Simulation summary

CaIrGaSn (Cmc2_1), (010) face, d_slab = 10.5 Å
functional: r²SCAN
surface formation energy: 0.8 J/m2

Sb6SeTe8, sheet
functional: GGA-PBEsol
EA: 4.4 eV

Cd5HgS2Se4 (P3), gold substituting for cadmium (Au_Cd) (next to 1 S and 3 Se), substitution level 1/15
functional: r²SCAN
total magnetic moment per cell: 0.993 Bohr magnetons
largest atomic spin magnetic moment: 0.199 Bohr magnetons

Mg8Ga (I4/mmm)
functional: LDA
remark: doubtful: it includes the strain energy of another functional's geometry
ΔE_f: 0.0 eV per atom

Ba2Au3Sn4Ge (P-4m2)
functional: SCAN+rVV10
D(E) averaged from about 0.4 eV below to about 0.4 eV above E_F: 0.354 states/eV per atom

RhNbO4 (P2/c), (001) face, d_slab = 10.2 Å
functional: vdW-DF-cx
valence band maximum below the vacuum level: 5.7 eV

AuInTe2 (Pbcn), neutral interstitial lithium (Li_i), 32-atom supercell, elemental reference states
functional: r2SCAN+D3(BJ)
remark: doubtful
defect formation energy: -0.6 eV

Pb4SnSe2Te3 (Imm2), (010) face, d_slab = 6.3 Å
functional: HISS
calculated direct band gap: 1.561 eV

Nb8RuIr3Co12 (R-3m)
functional: GGA-PBEsol
remark: doubtful: the cell and its end members may not have kept one structure
ΔE_mix vs. R-3m Nb2IrCo3 and R-3m Nb2RuCo3: 0.693 meV atom⁻¹

RbLiCrO4 (P6_3), zinc substituting for lithium (Zn_Li), substitution level 1/6
functional: GGA-PBEsol
total magnetic moment per cell: 1 Bohr magnetons
largest atomic spin magnetic moment: 0.190 Bohr magnetons

NbW2MoCo8 (P3m1), neutral molybdenum-on-tungsten antisite (Mo_W) (next to 12 Co, 1 Nb and 3 W), 36-atom supercell
functional: r²SCAN
mean outward NN displacement Δr around the defect: 0.002 angstrom
maximum change in position of a host atom: 0.014 angstrom

ScNb2B4 (Immm)
functional: PET-OMAD-S (machine-learned potential)
remark: without LO-TO splitting
highest-frequency Γ mode without LO–TO splitting: 704 cm^-1

MoCo3Si5 (P3m1), (11-20) surface, 3.8 Å film
functional: GGA-PBEsol
work function: 4.8 eV

BaSbAsP (C2)
functional: vdW-DF3-opt2
volume per atom: 28 A^3/atom

RhAg2In (P4/mmm), neutral silver monovacancy (V_Ag), 32-atom supercell
functional: GGA-PBEsol
D(E) averaged from about 0.4 eV below to about 0.4 eV above E_F: 0.300 states/eV per atom

Sc3RuGa2Al3 (P-62m), (10-10) face, d_slab = 11.4 Å
functional: HSE
calculated E_g: 0.0 eV

BaIn2Te4 (Cccm), bismuth substituting for tellurium (Bi_Te) (site 1 of 2), substitution level 1/16
functional: r²SCAN
a-axis length: 7.250 angstrom
unit-cell edge length b: 12.24 angstrom
lattice parameter c: 12.32 angstrom
average distance from the dopant site to its 2 nearest neighbors: 2.915 angstrom
lattice volume change on a per-atom basis: 0.059 %

Sr2Pt3AgSn4 (P-4m2)
functional: HSE
D(E) averaged from about 0.4 eV below to about 0.4 eV above E_F: 0.372 states/eV per atom

SrMnSi (P4/nmm), (100) face, d_slab = 7.9 Å
functional: r²SCAN
D(E) averaged from about 0.2 eV below to about 0.2 eV above E_F: 0.584 states/eV per atom
spin polarization near the Fermi level: -5.77 %
largest atomic spin magnetic moment: 2.937 Bohr magnetons

CaRh6As4 (P-6m2), Zn substituting for As (9-fold site), 1 in 12
functional: r2SCAN+SOC
D(E) averaged from about 0.4 eV below to about 0.4 eV above E_F: 0.465 states/eV per atom

trimagnesium dinitride (R-3c), (11-20) face, d_slab = 10.8 Å
functional: BEEF-vdW
remark: doubtful: it includes the strain energy of another functional's geometry
surface formation energy: 1.6 J/m2

LaPt3Sb (I4mm), (100) face, d_slab = 10.4 Å
functional: r2SCAN+D3(BJ)
surface formation energy: 1.4 J/m2

CaMoSiO5 (C2/c), Bi substituting for Si, 1 in 4
functional: GGA-PBEsol
calculated E_gap (HOMO-LUMO): 0.000 eV

AuIn2SnBi (P3m1), (11-20) face, d_slab = 4.5 Å
functional: SevenNet-l3i5 (machine-learned potential)
remark: doubtful
surface formation energy: 0.3 J/m2